First-principles data

Ag<sub>2</sub>SbAsSe<sub>2</sub> (Pmn2<sub>1</sub>, #31) / r²SCAN / calculated density: 5.736 g cm⁻³ / avg. NN distance r<sub>NN</sub>: 2.519 Å / unit-cell edge length a: 4.179 Å / cell parameter along the b axis: 12.60 Å / c-axis length: 6.273 Å / average bond length from Sb to its 4 closest atoms: 2.691 Å
K<sub>2</sub>OsBr<sub>6</sub> (potassium hexabromoosmate(IV)) (C2/m, #12), (001) slab, 5.9 Å thin film / HSE06 / VBM depth below vacuum: 6.11 eV
ZnCuIrSr (R3m, #160), neutral Ir-on-Zn antisite defect, supercell size: 32 atoms / r2SCAN+SOC / average DOS within approximately ±0.4 eV of the Fermi level: 0.471 states/eV per atom
BiCaS<sub>2</sub>Br (010) (C2/m, #12), 6.0 Å thin film / MACE-MPA-0 (machine-learned potential) / surface formation energy: 0.60 J/m²
Sn<sub>2</sub>GaMgBa (I-4m2, #119) / PBEsol / average DOS within approximately ±0.2 eV of the Fermi level: 0.436 states/eV per atom
Pt<sub>3</sub>IrCa<sub>2</sub>Si<sub>4</sub> (C222, #21), Ca-site Zr, 1-in-6 replacement / rMS-RPBEl / average DOS within approximately ±0.4 eV of the Fermi level: 0.362 states/eV per atom
InPd<sub>2</sub> (110) (C2/m, #12), 7.4 Å thin film / BLYP / theoretical band gap E<sub>g</sub>: 0.00 eV
InZnScY (110) (F-43m, #216), 5.0 Å thin film / r²SCAN / avg. NN distance r<sub>NN</sub>: 2.913 Å / film thickness t from the outermost nuclear positions: 3.251 Å / shortest interatomic distance d<sub>min</sub>: 2.819 Å
Ca<sub>3</sub>STe<sub>2</sub> (P-3m1, #164), neutral Li interstitial defect, relative to the pure elements, supercell of 24 atoms / MACE-MPA-0+D3(BJ) (machine-learned potential) / formation energy: 0.12 eV
BaAuAl2Ge (I4mm), neutral Ge vacancy, 25-atom cell, from the pure elements / MACE-MPA-0 (machine-learned potential) / formation energy: 1.90 eV
Zn<sub>2</sub>HgMgSe<sub>4</sub> (I-42m, #121), Zn-site Ag, 1-in-8 replacement / r2SCAN+D4 / substitution energy E<sub>sub</sub>: 2.18 eV
Sc<sub>5</sub>Si<sub>2</sub>Sb (Fmmm, #69), Sc-site Hf (9-fold site), 1-in-20 replacement / HSE06 / average DOS within approximately ±0.4 eV of the Fermi level: 0.820 states/eV per atom